Computed values

ordered InGa$_{0.5}$Al$_{0.5}$O$_{3}$ in P$\bar{6}$m2, +0.8% uniaxial strain along [0001] by PBEsol => m$_{e}$* 0.23 m₀
ordered Sn$_{0.5625}$Si$_{0.4375}$ in Cm by r2SCAN => theoretical E$_{gap}$ 0.16 eV
Ag$_{2}$InSn in P3m1, +2% biaxial strain in the (0001) plane by PBEsol (remark: doubtful) => mean density of states in a window of roughly ±0.2 eV centred on E$_{F}$ 0.345 states/eV per atom
InGaTe2 in Pmn21 by rSCAN (remark: doubtful: it includes the strain energy of another functional's geometry) => formation enthalpy -0.29 eV/atom
Hf$_{2}$ZrS$_{6}$ in P$\bar{3}$m1, -1.5% biaxial strain in the (0001) plane by HSE06@PBE => theoretical E$_{gap}$ 1.58 eV
AgInNCl in R3m by PBE+D3(BJ) => ρ 6.510 g/cm³, average nearest-neighbor distance 2.439 Å, lattice parameter a 3.516 Å, c-axis lattice parameter 19.45 Å, mean bond length between the Ag site and its 3 nearest neighbours 2.662 Å
Gd4IrGa12 in Im-3m by PBE+U => magnetic moment per atom 0.00 μB/atom
TlSbO$_{3}$ in R$\bar{3}$ by HSE06 => theoretical E$_{gap}$ 3.49 eV
YInN$_{2}$ in P2$_{1}$/m by LDA => hole effective mass m$_{h}$* harmonically averaged over directions 0.760 m₀
Ta$_{3}$W$_{2}$Ru$_{5}$ in P2/m, +2% biaxial strain in the (001) plane by r2SCAN => mean density of states in a window of roughly ±0.2 eV centred on E$_{F}$ 0.547 states/eV per atom
rhombohedral lanthanum aluminate by LDA => relative total energy (I4/mcm phase taken as zero) -0.050 meV/atom
Ga$_{2}$AlN$_{3}$ in P6$_{3}$mc by PBE (remark: doubtful: it includes the strain energy of another functional's geometry) => formation enthalpy -0.76 eV/atom
Au3InPd4 in P-3m1 by PET-MAD-S 1.6 (machine-learned potential) (remark: without LO-TO splitting) => highest-frequency Γ mode without LO–TO splitting 195 cm^-1
InSbPAs in Pmm2, -0.75% biaxial strain in the (010) plane by PBEsol => volume 22.2 Å³ per atom
Dy$_{3}$Co$_{6}$Si$_{2}$ in Im$\bar{3}$m by PBE => lattice parameter a 8.712 Å
ZrGe$_{3}$Si$_{2}$N$_{8}$ in C2 by PBEsol => m$_{e}$* 0.35 m₀
WSeTe, isolated sheet by HSE06 => theoretical E$_{gap}$ 1.74 eV
In2Al3P2As3 in R3m, at 8 GPa by PBEsol (remark: without LO-TO splitting) => highest-frequency Γ mode without LO–TO splitting 468 cm^-1
ordered Mo$_{0.5}$W$_{0.5}$Te$_{2}$, isolated sheet by PBE => ionization potential (IP) 4.72 eV
Hf$_{2}$ZrNbO$_{8}$ in Pmm2, +1% uniaxial strain along [100] by PBE (remark: doubtful) => mean density of states in a window of roughly ±0.4 eV centred on E$_{F}$ 0.257 states/eV per atom
NaYSi$_{2}$O$_{6}$ in P4/mmm, at 4 GPa by PBEsol => Voigt–Reuss–Hill shear modulus 161.7 GPa, Young's modulus (Voigt–Reuss–Hill average) 400.3 GPa, C11 419.9 GPa, C12 154.6 GPa, C13 186.8 GPa
GaBP2 in R3m by GW (G0W0@PBE) => theoretical E$_{gap}$ 1.16 eV
Cs$_{2}$NaAuCl$_{6}$ in I4/mmm, +1.2% biaxial strain in the (110) plane by PBE => theoretical E$_{gap}$ 0.96 eV
Ni$_{2}$Cu$_{3}$ in C2/m by r2SCAN => minimum first-shell distance around Ni 2.445 Å, maximum first-shell Ni–neighbour separation r$_{max}$ 2.525 Å
hexagonal close-packed nickel, -0.8% biaxial strain in the (11-20) plane by ADP (force field) => strain energy E$_{s}$ 1.194 meV/atom, half-trace of the in-plane stress tensor (compression negative) -2.170 GPa
ordered Cd$_{0.25}$Zn$_{0.75}$Se$_{0.25}$Te$_{0.75}$ in P3m1, at 3 GPa by PBEsol => lowest optical phonon frequency at Γ (imaginary shown as negative) 22.46 cm^-1
Sr$_{3}$Tc$_{2}$O$_{8}$ in R$\bar{3}$m by PET-OMat-S (machine-learned potential) => lowest optical phonon frequency at Γ (imaginary shown as negative) -109.7 cm^-1
cubic double perovskite Ba$_{2}$CdOsO$_{6}$ by rev-vdW-DF2 => mean density of states in a window of roughly ±0.2 eV centred on E$_{F}$ 0.512 states/eV per atom, near-E$_{F}$ spin polarization 93.79 %, largest local spin magnetic moment μ$_{spin}$ 1.272 μ_B
Ti$_{2}$CoCu in P4/mmm by PBEsol => magnetic moment per atom 0.10 μB/atom
NbTiS$_{4}$ in P$\bar{6}$m2 by PBE+D3(BJ) => ρ 4.033 g/cm³, average nearest-neighbor distance 2.445 Å, lattice parameter a 3.304 Å, c-axis lattice parameter 11.72 Å, mean bond length between the Ti site and its 6 nearest neighbours 2.425 Å
MnCoPt in I4mm, +1.5% biaxial strain in the (100) plane by PBEsol => volume 12.6 Å³ per atom
NiFe in C2/m by PET-OMat-S (machine-learned potential) => formation enthalpy -0.02 eV/atom